Calculated properties

Task: estimate the r2SCAN+SOC result for mercury on the gallium site (Hg_Ga) in GaPtSr (P63/mmc, #194) (1 in 8).
Answer: density of states N(E) averaged over approximately EF ± 0.4 eV 0.525 states/eV per atom

Q: What does HSE06 give for BaCuSn (C2/m)?
A: The calculated energy band gap is 0.00 eV.

Task: estimate the PBEsol result for the neutral silver vacancy (V_Ag) (next to 10 Ag and 2 Se) in Ag5Se (P-62m, #189) (36-atom cell, Ag-rich) (remark: doubtful).
Answer: defect formation enthalpy ΔHf 0.57 eV

Q: What does r2SCAN give for a (11-20) slab of Ag2CSc2 (R-3m, #166) (9.7 Å film)?
A: The surface formation energy is 1.37 J m-2.

Q: What does r2SCAN give for a 2D sheet of HfNbS2Te2 (P2/m, #10) (2 layers)?
A: The work function φ is 4.81 eV.

Task: estimate the r2SCAN+D3(BJ) result for phosphorus on the oxygen site (P_O) (2-fold site) in Al5N3O3 (Pmm2, #25) (1 in 12).
Answer: total spin moment ms of the cell 1 Bohr magnetons and largest local magnetic moment (spin contribution) 0.427 Bohr magnetons

Q: What does PBEsol give for Ba2Nb2O8Pb (R-3m, #166) (remark: doubtful: the cell and its end members may not have kept one structure)?
A: The mixing enthalpy with respect to R-3m Ba3Nb2O8 and R-3m Pb3Nb2O8 is 19.22 meV atom⁻¹.

Task: estimate the HSE03 result for the (101) surface of Pd5Cu4 (I4/mmm) (6.7 Å film) (remark: doubtful: it includes the strain energy of another functional's geometry).
Answer: surface formation energy 1.51 J m-2

Q: What does r2SCAN give for the neutral germanium vacancy (V_Ge) (site 1 of 3) in Cr6Ge6Zr (P6/mmm, #191) (39-atom cell, from the pure elements)?
A: The defect formation enthalpy ΔHf is 2.58 eV.

Q: What does PBEsol give for a (101) slab of IrNb3Pt2 (P4/mmm, #123) (5.5 Å film)?
A: The work function φ is 4.62 eV.

Task: estimate the DSH result for niobium on the germanium site (Nb_Ge) in spinel nickel germanate (1 in 4) (remark: doubtful: the moment doesn't fit the electron count, so bands are partly filled on this k-mesh).
Answer: calculated widest gap in the density of states around EF 4.122 eV, calculated gap between the highest occupied and lowest unoccupied levels 0.000 eV, total spin moment ms of the cell 15.25 Bohr magnetons and largest local magnetic moment (spin contribution) 1.830 Bohr magnetons

Task: estimate the r2SCAN result for Zr substituting for Zn in rock-salt ZnO (Fm-3m) (1 in 27) (remark: doubtful).
Answer: energy of substitution -1.53 eV

Q: What does PET-MAD-S 1.6 (machine-learned potential) give for La3Po4Y (Pm-3m, #221)?
A: The cell volume per atom is 34.9 Å^3/atom.

Q: What does PBEsol give for Ag2Cu7 (I4/mmm, #139)?
A: The wavenumber of the lowest-lying optical phonon at the Brillouin zone centre (negative if imaginary) is 61.92 cm-1.

Task: estimate the r2SCAN result for C3NiZr4 (P63/mmc, #194).
Answer: density of states N(E) averaged over approximately EF ± 0.4 eV 0.304 states/eV per atom

Q: What does PBEsol give for Cu2NiZn3 (P4/mmm, #123)?
A: The cell volume per atom is 12.1 Å^3/atom.